Calculated properties

[DFT (r2SCAN)] low-density amorphous InGaZnO4 (5.53 g/cm³), O atom (neighbours Ga at 1.87 Å (which has 4 O), Ga at 2.04 Å (4 O), In at 2.16 Å (4 O); 1.81 Å from the defect) at an O vacancy (charge +2; the missing O was bonded to 3 In and 1 Ga; nearest metals Ga at 2.1 Å, In at 2.3 Å, In at 2.6 Å, In at 2.6 Å and Ga at 3.3 Å) (remark: not checked against measurements; a learned potential made the glass; includes a lasting rearrangement of the glass; without the cell's charged background, about 0.2 eV higher per unit of positive charge; with the core hole its sign may differ): initial-state O 1s core-level binding energy shift relative to the O average in the defect-free film = 0.93 eV, change in the atom's initial-state O 1s binding energy on introducing the defect = 1.19 eV